In2Sb4SnZn (I-42m) by r²SCANh => theoretical band gap 0.49 eV
LiMnSe2 (P-3m1) by DFT-r2SCAN (remark: the magnetic order is undecided) => net magnetic moment 1.00 μB per atom